When GeClF3 in No. 36 (at 3 GPa) is calculated with HSE06+D3, the calculated direct gap Eg,dir is 6.245 eV.

We ran SevenNet-l3i5 (machine-learned potential) on Ca2Y4Au4ZnAgIn6 in No. 44 and found that its volume per atom is 23.6 Å^3/atom.

We ran vdW-DF-C09 on ZrP2O6F2 in No. 164 and found that its calculated band-gap energy is 4.03 eV.

We ran GGA-PBEsol on AgCuZnSiTe4 in No. 82 (remark: doubtful: the gap is so narrow that the bands may be crossed or inverted) and found that its calculated direct gap Eg,dir is 0.106 eV.